ZrN [Fm-3m, no. 225], (110)[001] shear loading, all other σ_ij = 0 | DFT-r2SCAN | shear-induced dilatation at 21% shear strain 0.0 % | shear-induced dilatation at 24.5% shear strain 0.1 % | shear-induced dilatation at 28% shear strain 0.1 % | shear-induced dilatation at 31.5% shear strain 0.3 %